[RPBE on r2SCAN geometries] titanium diboride (TiB2) (space group P6/mmm, #191), vacancy-assisted tungsten migration, Ti sublattice, paired with V_Ti, rich limits at the elemental references or the onset of spontaneous vacancy formation, other compounds not considered (remark: the same calculation in r2SCAN missed its lab check; may not be converged with the cell's size; diffusion in real samples may be far faster): Q with thermal equilibrium vacancies (Ti-rich limit) = 11.81 eV, Q with thermal equilibrium vacancies (B-rich limit) = 8.71 eV
[r2SCAN with HSE06 band edges + a polaron self-interaction correction] α-AlF3 (space group R-3c), B on Al's site (remark: the host's gap may be too narrow): charge-state transition level (+/0) referenced to the VBM = 3.68 eV, charge-state transition level (+/0) under the CBM = 6.84 eV
[harmonic transition-state theory on rev-vdW-DF2] reaction Mo(PhEt)2* → Mo(cyclo[C(CHCH3)CHCHCHCHCH])(PhEt)* + H* on Mo(110) precovered with 9.1 NH per nm², 1.75 nm² cell, PhEt: ethylbenzene (remark: this method missed its lab check on clean surfaces' barriers; the layer rearranges into a higher form than its reference, and a lower one may exist; any barrier to entering the layer is left out; may be too fast, as any rise to the separated fragments isn't counted): common logarithm of the reaction probability per surface collision from the gas phase at 300 °C, layer blocking not included = -1.0
[DFT-HSE06] wurtzite zinc oxide, V_O-V_Zn, charge +2, spin 1, about Cs symmetry, nucleus: O with 4 Zn at 1.95 to 1.98 Å, 3.04 Å from the atom with the most spin, mean of 2 alike, the lower in isotropic coupling's size of 2 such: oxygen-17 hyperfine interaction tensor eigenvalue closest to zero = 0.97 MHz, ¹⁷O A-tensor eigenvalue of intermediate magnitude = 1.02 MHz, principal component of A(¹⁷O) with the largest absolute value = -7.55 MHz, core correction A1c to the ¹⁷O Fermi-contact hyperfine coupling = 2.37 MHz